First-principles data

[r2SCAN] diamond cubic Si (space group Fd-3m), interstitial Si, charge -1, C2v symmetry, local vibrational mode: the only one, mainly a stretch of Si-Si: fraction of the mode's kinetic energy on a nearby Si atom = 0.23, fractional contribution to the mode kinetic energy from one Si neighbor 2.28 Å from the defect's Si = 0.23, fractional contribution to the mode kinetic energy from one Si neighbor 2.42 Å from the defect's Si = 0.18, kinetic energy distribution (KED) fraction for the Si atom in the defect = 0.17, fractional contribution to the mode kinetic energy from one Si neighbor 2.82 Å from the defect's Si = 0.02
[r2SCAN] 4H-SiC (space group P63mc), C on Si's site next to O on C's site, 4H polytype, charge +2, Cs symmetry, local vibrational mode: the highest of 2: kinetic energy distribution (KED) fraction for the C atom in the defect = 0.53, fractional contribution to the mode's kinetic energy from one C neighbor 1.52 Å from the defect C (top contributor of 2 such neighbors) = 0.16, fractional contribution to the mode kinetic energy from the lesser contributor of 2 carbon atoms 1.52 Å from the defect's carbon = 0.11, fractional contribution to the mode kinetic energy from one C neighbor 1.53 Å from the defect's C = 0.06, angle of the mode eigenvector to the crystallographic c axis at the defect's carbon atom = 79 °